First-principles data

At the MACE-MPA-0 (machine-learned potential) level, a trigonal YGa3Al2(10-10) slab in P-3m1, trigonal (11.7 Å slab) shows a surface energy of 0.9 J/m².
According to GGA-PBEsol, the (11-20) surface of PbGeTeO6 in P312 (5.1 Å film) has a surface energy of 0.8 J/m².
At the HSEsol level, an orthorhombic Zr2O(110) slab in Pnnm, orthorhombic (11.4 Å slab) (remark: doubtful: it includes the strain energy of another functional's geometry) shows a surface energy of 2.3 J/m².
At the optB88-vdW level, a tetragonal MoGaO4(110) slab in I41md, tetragonal (4.6 Å slab) (remark: doubtful: it includes the strain energy of another functional's geometry) shows a surface energy of 1.1 J/m².